First-principles data

| Compound | Space group | Functional | Density of states within about 0.4 eV of the Fermi energy [states/eV per atom] |
|---|---|---|---|
| Ca₄TeSIBr | #10 | LDA (VWN) | 0.526 |